First-principles data

According to HSE06, Ag$_{2}$HgSiSeTe$_{3}$ [Cm, No. 8] has a heat of formation of -0.2 eV atom⁻¹.
According to r²SCAN+D3(BJ), C$_{12}$H$_{16}$Cl$_{2}$CuN$_{4}$O$_{8}$ [P-1, No. 2] (remark: without LO-TO splitting) has a highest phonon wavenumber at q = 0 (without LO–TO splitting) of 3502 cm^-1.
According to PBEsol, Fe4Pt6CoNi [P4/mmm] (at 2 GPa) has a volume change of -0.593 %.
According to r²SCAN+rVV10, Nb$_{3}$PdO$_{8}$ [Cm, No. 8] has a heat of formation of -2.4 eV atom⁻¹.